Computed values

Crystal & System & Functional & Remark & Integrated IR absorption intensity per cell, polarised along the surface normal [km/mol] \\
\hline
H-saturated Si(100)-2×1 (two H per dimer, one on each Si) & band of the O-C stretch of CH3 bonded to O (mixed with the skeletal bend at Si bonded to C, two O and Si; 3 modes per cell) at the reacting site after the step Si-H* + Si(nPr)(OMe)3 → Si-Si(nPr)(OMe)2* + MeOH, lateral cell size 1.2 nm² & rev-vdW-DF2 & not checked against measurements; the product may have lower forms & 39 \\
α-cristobalite SiO2(101) with 4.9 single silanols per nm² & band of the symmetric Si-O stretch of O bonded to two Si (mixed with the skeletal bend at Si bonded to C and three O; motion of the slab's own bonds; one mode per cell) at the reacting site after the step O-H* + Si(nPr)(OMe)3 → O-Si(nPr)(OMe)2* + MeOH, 1.6 nm² cell & PBEsol & not checked against measurements; the product may have lower forms; less sure, as it couples to atoms that were held & 3.5 \\